Calculated properties

amorphous SiO2 surface bearing 4.1 OH groups per nm², HfI4 adsorbed on a full inhibitor layer of acetic acid (bound by AcOH + OH* → C2H3O2* + H2O; 3.4 per nm²), cell footprint 1.45 nm²; rev-vdW-DF2//r2SCAN+rVV10 (remark: not checked against measurements; one patch of a glass that a learned potential made; the slab has a lower form); ΔE_ads for the molecularly adsorbed state (negative = stable) -1.22 eV
amorphous Si3N4, surface groups: 4.3 NH2/nm² + 4.3 NH/nm², tetrakis(dimethylamido)hafnium adsorbed on a full inhibitor layer of trichloro(propyl)silane (bound by Si(nPr)Cl3 + H* → SiC3H7Cl2* + HCl; 2.6 per nm²), cell footprint 1.16 nm²; rev-vdW-DF2//r2SCAN+rVV10 (remark: not checked against measurements; one patch of a glass that a learned potential made; the slab has a lower form); ΔE_ads for the molecularly adsorbed state (negative = stable) -0.69 eV
amorphous HfO2 with 6.7 OH per nm², bis(ethylcyclopentadienyl)ruthenium adsorbed on a full inhibitor layer of butanethiol (bound by BuSH + OH* → C4H9S* + H2O; 3.3 per nm²), 1.19 nm² cell; rev-vdW-DF2//r2SCAN+rVV10 (remark: not checked against measurements; one patch of a glass that a learned potential made); ΔE_ads for the molecularly adsorbed state (negative = stable) -0.70 eV
bare W(110), tetrakis(ethylmethylamido)hafnium adsorbed on a full inhibitor layer of bis(dimethylamino)dimethylsilane (bound by SiMe2(NMe2)2 → SiC4H12N* + C2H6N*; 1.3 per nm²), less one molecule per cell,, 1.48 nm² cell; r2SCAN+rVV10 (remark: not checked against measurements); ΔE_ads for the molecularly adsorbed state (negative = stable) -2.28 eV
Ru(0001)-(2×2)-O (0.25 ML, hcp sites), MoOCl4 adsorbed, cell footprint 1.01 nm²; RPBE//r2SCAN+rVV10 (remark: not checked against measurements); ΔE_ads for the molecularly adsorbed state (negative = stable) -0.82 eV
bare TiN(100), W(CO)6 adsorbed on a full inhibitor layer of butanethiol (bound by BuSH → C4H9S* + ½ H2; 5.6 per nm²), 1.78 nm² cell; r2SCAN+rVV10 (remark: not checked against measurements; its electronic state is in doubt; the reference layer relaxed to a lower form); ΔE_ads for the molecularly adsorbed state (negative = stable) -0.32 eV
amorphous Ta2O5 surface bearing 4.7 OH groups per nm², tetraisopropoxohafnium adsorbed, cell footprint 1.27 nm²; HSE06-D3(BJ)//r2SCAN+rVV10 (remark: not checked against measurements; one patch of a glass that a learned potential made; the adsorbed molecule has a nearly broken bond; the slab has a lower form); ΔE_ads for the molecularly adsorbed state (negative = stable) -2.86 eV
wz-CoO(0001) with 5.7 bridging OH nm⁻², as a model of the native oxide on cobalt, bis(cyclopentadienyl)dimethylhafnium adsorbed, cell footprint 1.40 nm²; HSE06-D3(BJ)//r2SCAN+rVV10 (remark: not checked against measurements); ΔE_ads for the molecularly adsorbed state (negative = stable) -0.86 eV
amorphous Al2O3 with 7.2 OH per nm², hexafluoroacetylacetone (enol) adsorbed, 1.11 nm² cell; r2SCAN+rVV10 (remark: not checked against measurements; one patch of a glass that a learned potential made; the slab has a lower form); ΔE_ads for the molecularly adsorbed state (negative = stable) -1.39 eV
bare Co(0001), tetrakis(dimethylamido)zirconium adsorbed, 0.84 nm² cell; optB88-vdW//r2SCAN+rVV10 (remark: not checked against measurements; crowded by its periodic images); ΔE_ads for the molecularly adsorbed state (negative = stable) -2.58 eV
bare (110) face of molybdenum, MoO2Cl2 adsorbed on a full inhibitor layer of CF3COOH (bound by CF3COOH → C2OF3* + O* + ½ H2; 3.9 per nm²), less one molecule per cell,, cell footprint 1.54 nm²; r2SCAN+rVV10 (remark: not checked against measurements); ΔE_ads for the molecularly adsorbed state (negative = stable) -2.31 eV
amorphous TiO2 surface bearing 4.1 OH groups per nm², tricarbonyl(trimethylenemethane)ruthenium adsorbed on a full inhibitor layer of 3-hexyne (bound by hexyne + H* → C6H11*; 2.7 per nm²), less one molecule per cell,, cell footprint 1.46 nm²; r2SCAN+rVV10 (remark: not checked against measurements; one patch of a glass that a learned potential made); ΔE_ads for the molecularly adsorbed state (negative = stable) -0.72 eV